Simulation summary

[r2SCAN with half a core hole] In-Zn-O in the amorphous phase (In:Zn at. ratio 1:3), O atom (neighbours Zn at 1.95 Å (which has 4 O), Zn at 2.07 Å (4 O), Zn at 2.08 Å (4 O), In at 2.11 Å (5 O); 2.44 Å from the defect) at an O vacancy (charge 0; the missing O was bonded to 3 In and 1 Zn; nearest metals In at 2.0 Å, In at 2.0 Å, In at 2.7 Å, Zn at 2.7 Å and Zn at 2.9 Å) (remark: such values missed their lab check; a learned potential made the glass; it may ionize in a larger cell): shift of the onset of the O K-edge absorption (relative to the same atom without the defect) = -0.18 eV, shift of the centroid of the O K-edge absorption (relative to the same atom without the defect) = -0.37 eV
[r2SCAN with half a core hole] non-crystalline Ga2O3, O atom (neighbours Ga at 1.85 Å (which has 4 O), Ga at 1.89 Å (5 O), Ga at 2.04 Å (5 O); 2.37 Å from the defect) at an O vacancy (charge +2; the missing O was bonded to 3 Ga; nearest metals Ga at 2.1 Å, Ga at 2.1 Å, Ga at 2.3 Å, Ga at 2.7 Å and Ga at 3.1 Å) (remark: such values missed their lab check; a learned potential made the glass): shift of the onset of the O K-edge absorption (relative to the same atom without the defect) = 0.20 eV, shift of the centroid of the O K-edge absorption (relative to the same atom without the defect) = -0.08 eV
[r2SCAN with half a core hole] non-crystalline InGaZnO4, O atom (neighbours Ga at 1.82 Å (which has 4 O), Zn at 1.91 Å (4 O), In at 2.27 Å (6 O); 1.47 Å from the defect) at an O vacancy (charge +2; the missing O was bonded to 1 In and 2 Ga; nearest metals Ga at 1.9 Å, Ga at 2.2 Å, In at 2.3 Å, Zn at 2.8 Å and Zn at 2.9 Å) (remark: such values missed their lab check; a learned potential made the glass): shift of the onset of the O K-edge absorption (relative to the same atom without the defect) = 0.06 eV, shift of the centroid of the O K-edge absorption (relative to the same atom without the defect) = -0.29 eV
[r2SCAN with half a core hole] In-Zn-O in the amorphous phase (In:Zn at. ratio 1:1), O atom (neighbours In at 2.07 Å (which has 5 O), Zn at 2.12 Å (4 O), In at 2.21 Å (6 O), In at 2.55 Å (5 O); 2.93 Å from the defect) at an O vacancy (charge +2; the missing O was bonded to 3 In; nearest metals In at 1.9 Å, In at 2.1 Å, In at 2.6 Å, Zn at 2.9 Å and Zn at 3.3 Å) (remark: such values missed their lab check; a learned potential made the glass): shift of the onset of the O K-edge absorption (relative to the same atom without the defect) = -0.34 eV, shift of the centroid of the O K-edge absorption (relative to the same atom without the defect) = -0.25 eV
[r2SCAN with half a core hole] non-crystalline In–Ga–Zn oxide with [In]:[Ga]:[Zn] = 1:2:1, O atom (of those within 4 Å) whose 1s level changes most at an O vacancy (charge 0) (remark: such values missed their lab check; a learned potential made the glass; some sites include a lasting rearrangement of the glass): shift of the onset of the O K-edge absorption (relative to the same atom without the defect, mean over 16 sites) = -0.26 eV, shift of the onset of the O K-edge absorption (relative to the same atom without the defect, lowest of 16 sites) = -0.72 eV, shift of the onset of the O K-edge absorption (relative to the same atom without the defect, highest of 16 sites) = 0.16 eV, scatter (1σ) of the shift of the onset of the O K-edge absorption (over 16 sites) = 0.27 eV, shift of the onset of the O K-edge absorption (relative to the same atom without the defect, mean over the 4 sites where it's bonded to 2 Ga and 1 Zn) = -0.21 eV, shift of the onset of the O K-edge absorption (relative to the same atom without the defect, mean over the 4 sites where it's bonded to 1 In, 1 Ga and 1 Zn) = -0.44 eV
[r2SCAN with a full core hole] amorphous In2O3, O atom (neighbours In at 2.07 Å (which has 5 O), In at 2.17 Å (6 O), In at 2.24 Å (6 O); 2.66 Å from the defect) at an O vacancy (charge +2; the missing O was bonded to 4 In; nearest metals In at 2.1 Å, In at 2.2 Å, In at 2.3 Å, In at 2.7 Å and In at 3.5 Å) (remark: such values missed their lab check; a learned potential made the glass; the structure isn't a minimum in HSE06; includes a lasting rearrangement of the glass): shift of the onset of the O K-edge absorption (relative to the same atom without the defect) = -0.55 eV, shift of the centroid of the O K-edge absorption (relative to the same atom without the defect) = -0.07 eV
[r2SCAN with half a core hole] In-Ga-O in the amorphous phase (In:Ga at. ratio 1:1), O atom (of those within 4 Å) whose 1s level changes most at an O vacancy (charge +2) (remark: such values missed their lab check; a learned potential made the glass; some sites include a lasting rearrangement of the glass): shift of the onset of the O K-edge absorption (relative to the same atom without the defect, mean over 16 sites) = -0.25 eV, shift of the onset of the O K-edge absorption (relative to the same atom without the defect, lowest of 16 sites) = -1.17 eV, shift of the onset of the O K-edge absorption (relative to the same atom without the defect, highest of 16 sites) = 0.51 eV, scatter (1σ) of the shift of the onset of the O K-edge absorption (over 16 sites) = 0.50 eV, shift of the onset of the O K-edge absorption (relative to the same atom without the defect, mean over the 4 sites where it's bonded to 2 In and 1 Ga) = -0.49 eV, shift of the onset of the O K-edge absorption (relative to the same atom without the defect, mean over the 6 sites where it's bonded to 1 In and 2 Ga) = -0.38 eV
[r2SCAN with half a core hole] non-crystalline In–Ga–Zn oxide with [In]:[Ga]:[Zn] = 4:1:1, O atom (of a hydroxyl; neighbours In at 2.11 Å (which has 5 O), In at 2.15 Å (5 O); H at 0.990 Å; 0.99 Å from the defect) at interstitial H (charge +1; as a hydroxyl; nearest metals In at 2.6 Å, In at 2.6 Å, In at 2.7 Å, In at 3.2 Å and In at 3.5 Å) (remark: such values missed their lab check; a learned potential made the glass; the structure isn't a minimum in HSE06): shift of the onset of the O K-edge absorption (relative to the same atom without the defect) = 1.76 eV, shift of the centroid of the O K-edge absorption (relative to the same atom without the defect) = 1.58 eV
[r2SCAN with half a core hole] non-crystalline In–Ga–Zn oxide with [In]:[Ga]:[Zn] = 10:1:1, O atom (neighbours In at 2.02 Å (which has 5 O), In at 2.04 Å (5 O), In at 2.15 Å (4 O); 3.19 Å from the defect) at an O vacancy (charge 0; the missing O was bonded to 2 In and 1 Ga; nearest metals In at 1.7 Å, In at 1.8 Å, Ga at 2.2 Å, In at 3.6 Å and Zn at 3.8 Å) (remark: such values missed their lab check; a learned potential made the glass; it may ionize in a larger cell): shift of the onset of the O K-edge absorption (relative to the same atom without the defect) = -0.54 eV, shift of the centroid of the O K-edge absorption (relative to the same atom without the defect) = -0.03 eV
[LAK with a full core hole on r2SCAN geometries] non-crystalline In–Ga–Zn oxide with [In]:[Ga]:[Zn] = 5:1:6, O atom (neighbours Zn at 1.91 Å (which has 4 O), In at 2.15 Å (5 O), In at 2.35 Å (6 O), In at 2.43 Å (6 O); 2.79 Å from the defect) at an O vacancy (charge +2; the missing O was bonded to 2 In and 2 Zn; nearest metals Zn at 1.9 Å, In at 2.2 Å, In at 2.3 Å, Zn at 2.6 Å and Ga at 3.2 Å) (remark: such values missed their lab check; a learned potential made the glass): shift of the onset of the O K-edge absorption (relative to the same atom without the defect) = -0.50 eV, shift of the centroid of the O K-edge absorption (relative to the same atom without the defect) = -0.13 eV
[LAK with a full core hole on r2SCAN geometries] non-crystalline In–Ga–Zn oxide with [In]:[Ga]:[Zn] = 1:3:2, O atom (neighbours Ga at 1.89 Å (which has 4 O), Zn at 1.97 Å (4 O), Ga at 2.01 Å (5 O), In at 2.23 Å (5 O); 3.13 Å from the defect) at an O vacancy (charge +2; the missing O was bonded to 2 In and 1 Zn; nearest metals In at 2.2 Å, In at 2.5 Å, Zn at 2.7 Å, Ga at 3.4 Å and Ga at 3.5 Å) (remark: such values missed their lab check; a learned potential made the glass; includes a lasting rearrangement of the glass): shift of the onset of the O K-edge absorption (relative to the same atom without the defect) = -0.41 eV, shift of the centroid of the O K-edge absorption (relative to the same atom without the defect) = -0.37 eV
[LAK with a full core hole on r2SCAN geometries] non-crystalline In–Ga–Zn oxide with [In]:[Ga]:[Zn] = 1:3:6, O atom (of a hydroxyl; neighbours Zn at 2.04 Å (which has 5 O), Zn at 2.09 Å (4 O), In at 2.15 Å (6 O); H at 1.028 Å; 1.03 Å from the defect) at interstitial H (charge +1; as a hydroxyl; nearest metals Zn at 2.5 Å, Zn at 2.7 Å, In at 2.7 Å, Zn at 2.7 Å and Ga at 2.8 Å) (remark: such values missed their lab check; a learned potential made the glass; includes a lasting rearrangement of the glass): shift of the onset of the O K-edge absorption (relative to the same atom without the defect) = 1.20 eV, shift of the centroid of the O K-edge absorption (relative to the same atom without the defect) = 1.09 eV